First-principles data

We ran r²SCAN+rVV10 on WNaRbSe4 (P21/m, #11) and found that its ΔE_f is -0.88 eV/atom.